First-principles data

Zn2PN3 (space group Cmc21) (-1% uniaxial strain along [100]) was studied in LDA, where its V/N equals 10 Å³/atom.
TiNb₅N₃ (space group Cm, monoclinic) was studied in vdW-DF3-opt2, where its V/N equals 13 Å³/atom.
Within PBEsol, CsRbLiRhBr₆ (space group P3m1, trigonal) is found to have a V/N of 30 Å³/atom.
CdZn4S3Te2 (space group R3m) was studied in MACE-MPA-0 (machine-learned potential), where its V/N equals 25 Å³/atom.